Calculated properties

ordered Cs0.25Na0.75PbCl3 [Im-3] was studied in r2SCAN+rVV10, where its Bader partial charge averaged over Cs sites equals 0.88 e, its Bader partial charge averaged over Na sites equals 0.90 e, its Bader partial charge averaged over Pb sites equals 1.34 e and its Bader partial charge averaged over Cl sites equals -0.74 e. the cesium cerium chromium selenide Cs2Ce2CrSe6 [C2/m] was studied in r2SCAN+rVV10, where its ΔE_f equals -1.60 eV/atom. Within r2SCAN meta-GGA, Eu2Pt2In intermetallic [C2/c] is found to have a per-atom electron population of the occupied Eu(5d) states of 1.6, a europium 5d band centre (filled states only, Fermi level at zero) of -2.88 eV, a per-atom electron population of the occupied Eu(4f) states of 6.8, a europium 4f band centre (filled states only, Fermi level at zero) of -0.34 eV, a per-atom electron population of the occupied Pt(5d) states of 9.0 and a platinum 5d band centre (filled states only, Fermi level at zero) of -3.25 eV. Within r2SCAN + SOC, La3Si2O7Cl3 [P2_1] is found to have a valence-band spin splitting of 20 meV and a conduction-band spin splitting of 6 meV. Within r2SCAN meta-GGA, the lanthanum iridium gallium germanide La2Ir4Ga3Ge [P-4m2] is found to have a maximum ρλ over the transport axes of 30.5 ×10⁻¹⁶ Ω m². Sr4Mg6F19 [I23] was studied in r2SCAN meta-GGA, where its minimum Mg–F interatomic distance equals 1.96 Å and its minimum Sr–F interatomic distance equals 2.59 Å. EuV(PO4)2 [C2/m] was studied in r2SCAN+U, where its Drude plasma energy ħΩ_p equals 0.51 eV, its root mean square (RMS) electron velocity on the Fermi surface equals 0.37 ×10⁵ m/s, its resistivity–mean free path product (ρλ) equals 82.1 ×10⁻¹⁶ Ω m², its minimum unscreened plasma frequency equals 0.29 eV, its ω_p,max equals 0.68 eV and its resistivity × MFP along the best axis equals 52.5 ×10⁻¹⁶ Ω m². the lanthanum scandium antimonide LaScSb2 [R-3m] was studied in r2SCAN+rVV10, where its volume per atom equals 29.8 Å3/atom. TeSe3O [P1] was studied in r2SCAN+rVV10, where its hole density-of-states effective mass equals 1.9 mₑ, its N_v at room temperature equals 6.6e+19 per cm³ and its energy separation between the two highest valence bands equals 0.22 eV. Within r2SCAN meta-GGA, ScZrIr [Pnma] is found to have a PDOS(E_F) of scandium 3d orbitals per eV per atom of Sc of 0.85, a PDOS(E_F) of zirconium 4d orbitals per eV per atom of Zr of 0.95 and a PDOS(E_F) of iridium 5d orbitals per eV per atom of Ir of 0.23. YMgZn2Ga2 intermetallic [P-3m1] was studied in r2SCAN meta-GGA, where its V_zz at the Zn nucleus equals 5.93 ×10²¹ V/m², its zinc electric field gradient (EFG) asymmetry parameter equals 0.00, its abs(C_Q) for Zn equals 17.5 MHz, its highest pure quadrupole resonance frequency of zinc equals 5.24 MHz, its V_zz at the Ga nucleus equals 8.60 ×10²¹ V/m² and its gallium electric field gradient (EFG) asymmetry parameter equals 0.00. the lanthanum bismuth oxide LaBiO3 [P2_1/c] was studied in r2SCAN shifted to the HSE06 gap, where its long-wavelength limit of the optical refractive index n_∞ equals 2.26, its high-frequency dielectric constant ε_∞ equals 5.09, its n at 589 nm equals 2.35, its long-wavelength birefringence equals 0.143, its optical anisotropy Δn (589 nm) equals 0.169 and its Abbe number (ν_d) equals 17. C4H10HgS2 [C2/c] was studied in r2SCAN+rVV10, where its minimum C–H interatomic distance equals 1.09 Å, its minimum C–S interatomic distance equals 1.83 Å and its minimum Hg–S interatomic distance equals 2.37 Å. Within r2SCAN+rVV10, C12H16Cl2CuN4O2 [P-1] is found to have an electron density-of-states effective mass of 15 mₑ, a CB effective density of states at room temperature of 1.5e+21 per cm³, an energy separation to the next conduction band of the same spin of 1.03 eV, an effective mass of a hole (m*_h) of 16 mₑ, a hole density-of-states effective mass of 8.4 mₑ and a N_v at room temperature of 6.1e+20 per cm³. Within r2SCAN+rVV10, the sodium uranium sulfide Na2U3S8 [C2/m] is found to have a N_v at room temperature of 1.6e+20 per cm³, a splitting between the top valence band and the next same-spin band of 0.46 eV and a ΔE to VB top of opposite spin of 0.86 eV. Within r2SCAN meta-GGA, TmAgSn intermetallic [P6_3mc] is found to have a V_zz at the Ag nucleus of 0.76 ×10²¹ V/m², a silver electric field gradient (EFG) asymmetry parameter of 0.00, a V_zz at the Sn nucleus of 5.56 ×10²¹ V/m² and a tin electric field gradient (EFG) asymmetry parameter of 0.00.